First-principles data

We ran r2SCAN+rVV10 on HfCe2Cs2Se6 (C2/m) and found that its electron mass (along b) is 0.72 m_e, its electron mass (at 10° from [101]) is 1.1 m_e and its electron mass (along [10−1]) is 2.6 m_e.